Computed values

aqueous cleavage of the In-N bond of [In(OH)3-NH2]⁻ (a cluster model of InN in an alkali) by acid hydrolysis with H3O⁺, 3 more waters included explicitly, 1 mol dm⁻³ etchant, proceeds by hydrolysis
functional: ωB97M-V/SMD//B3LYP-D4
remark: this method missed its lab check; includes the metal's uptake of water; the metal may hold too few waters
Gibbs energy of the reactant complex relative to the separated reactants (25 °C): -115.3 kJ/mol
Gibbs energy of the transition state relative to the separated reactants (In-N breaks, 25 °C): -70.3 kJ/mol
Gibbs energy of the product complex relative to the separated reactants (25 °C): -94.9 kJ/mol

the aqueous cleavage of the Ga-O bond of Ga(OH)2(H2O)-OZn(OH)(H2O)2 (a cluster model of an oxide of In, Ga, Zn or Sn, such as IGZO or ITO) by H3PO4, 3 further explicit waters, etchant at 1 mol/L, a path on which the metal first binds the new group
functional: PBE0-D3(BJ)/SMD//B3LYP-D4
remark: this method missed its lab check; includes the metal's uptake of water; the metal may hold too few waters; forms with a further bridge, which can be much lower, were left out
Gibbs energy of the reactant complex relative to the separated reactants (25 °C): -41.9 kJ/mol
Gibbs energy of the first transition state relative to the separated reactants (Ga-O forms, 25 °C): -17.4 kJ/mol
Gibbs energy of the intermediate relative to the separated reactants (with the bond whole and a new group other than water on the metal, 25 °C): -60.2 kJ/mol
Gibbs energy of the second transition state relative to the separated reactants (Ga-O breaks, 25 °C): -11.1 kJ/mol
Gibbs energy of the product complex relative to the separated reactants (25 °C): -59.7 kJ/mol

aqueous cleavage of the B-N bond of B(OH)2-NHBH2 (a cluster model of boron nitride) by H3PO4, 3 additional explicit water molecules, 1 M etchant, associative mechanism
functional: PBE0-D3(BJ)/SMD//B3LYP-D4
remark: this method missed its lab check
Gibbs energy of the reactant complex relative to the separated reactants (25 °C): 18.1 kJ/mol
Gibbs energy of the first transition state relative to the separated reactants (B-O forms, 25 °C): 54.9 kJ/mol
Gibbs energy of the first intermediate relative to the separated reactants (adduct, 25 °C): 42.8 kJ/mol
Gibbs energy of the second transition state relative to the separated reactants (H transfer, 25 °C): 44.4 kJ/mol
Gibbs energy of the second intermediate relative to the separated reactants (adduct, 25 °C): 45.5 kJ/mol
Gibbs energy of the third transition state relative to the separated reactants (4 H transfers, 25 °C): 78.4 kJ/mol

aqueous Ge-Si scission with HF2⁻ as the etching species (GeH(SiH3)(OH)-SiH3 cluster for SiGe), explicit solvation by 3 extra waters, 1 molar etchant, direct channel, not via an adduct
functional: ωB97M-V/C-PCM//B3LYP-D4
remark: this method missed its lab check
Gibbs energy of the reactant complex relative to the separated reactants (25 °C): 21.3 kJ/mol
Gibbs energy of the transition state relative to the separated reactants (Ge-F forms, Ge-Si breaks and H transfer, 25 °C): 142.5 kJ/mol
Gibbs energy of the product complex relative to the separated reactants (25 °C): -12.9 kJ/mol

scission of the Si-N bond of SiF3-N(SiH3)2 (a Si3N4 model cluster) by NH2O⁻ in aqueous solution, 3 additional explicit water molecules, 1 M etchant, associative mechanism
functional: LC-ωPBE-D3(BJ)/SMD//B3LYP-D4
remark: this method missed its lab check
Gibbs energy of the reactant complex relative to the separated reactants (25 °C): 280.6 kJ/mol
Gibbs energy of the first intermediate relative to the separated reactants (adduct, 25 °C): -30.9 kJ/mol
Gibbs energy of the second transition state relative to the separated reactants (Si-O forms and H transfer, 25 °C): -19.2 kJ/mol
Gibbs energy of the second intermediate relative to the separated reactants (adduct, 25 °C): -73.9 kJ/mol
Gibbs energy of the third transition state relative to the separated reactants (Si-N breaks, 25 °C): -49.7 kJ/mol
Gibbs energy of the third intermediate relative to the separated reactants (adduct, 25 °C): -89.2 kJ/mol

Ge–H bond scission by HF2⁻(aq) in the Ge(GeH3)F2-H cluster model of germanium, 3 additional explicit water molecules, 1 M etchant, associative mechanism
functional: LC-ωPBE-D3(BJ)/SMD//B3LYP-D4
remark: this method missed its lab check
Gibbs energy of the reactant complex relative to the separated reactants (25 °C): 27.0 kJ/mol
Gibbs energy of the first intermediate relative to the separated reactants (adduct, 25 °C): 16.5 kJ/mol
Gibbs energy of the second intermediate relative to the separated reactants (adduct, 25 °C): 67.9 kJ/mol
Gibbs energy of the third transition state relative to the separated reactants (Ge-H breaks and H transfer, 25 °C): 118.8 kJ/mol
Gibbs energy of the product complex relative to the separated reactants (25 °C): -20.2 kJ/mol

Si-O bond breaking by HF + H3O⁺ (aqueous, SiO_xN_y cluster model Si(NHSiH3)2(OH)-OSiH3), associative mechanism, 3 additional explicit waters, preformed etchant complex at 1 mol/L
functional: LC-ωPBE-D3(BJ)/SMD//B3LYP-D4
remark: this method missed its lab check
Gibbs energy of the reactant complex relative to the separated reactants (25 °C): 14.9 kJ/mol
Gibbs energy of the first transition state relative to the separated reactants (Si-F forms and H transfer, 25 °C): 34.4 kJ/mol
Gibbs energy of the first intermediate relative to the separated reactants (adduct, 25 °C): -16.5 kJ/mol
Gibbs energy of the second transition state relative to the separated reactants (H transfer, 25 °C): -1.0 kJ/mol
Gibbs energy of the second intermediate relative to the separated reactants (adduct, 25 °C): -30.3 kJ/mol
Gibbs energy of the third transition state relative to the separated reactants (Si-O forms, 25 °C): -5.6 kJ/mol

H3PO4-mediated Ge–O bond scission in the GeO2 model cluster Ge(OH)3-OGe(OH)3 in water, 3 additional explicit water molecules, 1 M etchant, associative mechanism
functional: ωB97M-V/C-PCM//B3LYP-D4
remark: this method missed its lab check
Gibbs energy of the reactant complex relative to the separated reactants (25 °C): 11.3 kJ/mol
Gibbs energy of the first transition state relative to the separated reactants (Ge-O forms, 25 °C): 10.5 kJ/mol
Gibbs energy of the intermediate relative to the separated reactants (adduct, 25 °C): 8.1 kJ/mol
Gibbs energy of the second transition state relative to the separated reactants (Ge-O breaks and H transfer, 25 °C): 40.3 kJ/mol
Gibbs energy of the product complex relative to the separated reactants (25 °C): 31.1 kJ/mol

the aqueous cleavage of the Si-N bond of Si(NHSiH3)(OH)2-NHSiH3 (a cluster model of silicon nitride) by OH⁻, 3 further explicit waters, etchant at 1 mol/L, associative path
functional: ωB97M-V/SMD//B3LYP-D4
remark: this method missed its lab check
Gibbs energy of the reactant complex relative to the separated reactants (25 °C): -13.1 kJ/mol
Gibbs energy of the first transition state relative to the separated reactants (Si-O forms, 25 °C): 50.7 kJ/mol
Gibbs energy of the first intermediate relative to the separated reactants (adduct, 25 °C): 15.5 kJ/mol
Gibbs energy of the second transition state relative to the separated reactants (H transfer, 25 °C): 49.5 kJ/mol
Gibbs energy of the second intermediate relative to the separated reactants (adduct, 25 °C): 33.0 kJ/mol
Gibbs energy of the third transition state relative to the separated reactants (Si-N breaks and H transfer, 25 °C): 33.6 kJ/mol

Si–H bond-breaking reaction of SiGe with HF in aqueous media (cluster model: Si(GeH3)3–H), 3 additional explicit water molecules, 1 M etchant, associative mechanism
functional: LC-ωPBE-D3(BJ)/SMD//B3LYP-D4
remark: this method missed its lab check
Gibbs energy of the reactant complex relative to the separated reactants (25 °C): 26.6 kJ/mol
Gibbs energy of the intermediate relative to the separated reactants (adduct, 25 °C): 92.5 kJ/mol
Gibbs energy of the second transition state relative to the separated reactants (Si-H breaks and H transfer, 25 °C): 89.8 kJ/mol
Gibbs energy of the product complex relative to the separated reactants (25 °C): -22.3 kJ/mol

aqueous scission of the silicon–nitrogen bond in Si(NH2)3-NHCH3 (a molecular model for SiCN) by HF in the presence of H3O⁺, associative mechanism, 3 additional explicit waters, preformed etchant complex at 1 mol/L
functional: PBE0-D3(BJ)/SMD//B3LYP-D4
remark: this method missed its lab check
Gibbs energy of the reactant complex relative to the separated reactants (25 °C): -61.3 kJ/mol
Gibbs energy of the first transition state relative to the separated reactants (Si-O forms, 25 °C): -37.4 kJ/mol
Gibbs energy of the first intermediate relative to the separated reactants (adduct, 25 °C): -82.4 kJ/mol
Gibbs energy of the second transition state relative to the separated reactants (3 H transfers, 25 °C): -71.7 kJ/mol
Gibbs energy of the second intermediate relative to the separated reactants (adduct, 25 °C): -105.9 kJ/mol
Gibbs energy of the third transition state relative to the separated reactants (2 H transfers, 25 °C): -100.0 kJ/mol

Si-N cleavage reaction in the SiN_x wet etch by aqueous HF (model cluster Si(NHSiH3)3-NH2), 3 additional explicit water molecules, 1 M etchant, associative mechanism
functional: PBE0-D3(BJ)/SMD//B3LYP-D4
remark: this method missed its lab check
Gibbs energy of the reactant complex relative to the separated reactants (25 °C): -2.7 kJ/mol
Gibbs energy of the first transition state relative to the separated reactants (Si-F forms, 25 °C): 22.8 kJ/mol
Gibbs energy of the intermediate relative to the separated reactants (adduct, 25 °C): -36.7 kJ/mol
Gibbs energy of the second transition state relative to the separated reactants (Si-N breaks, 25 °C): -12.5 kJ/mol
Gibbs energy of the product complex relative to the separated reactants (25 °C): -42.7 kJ/mol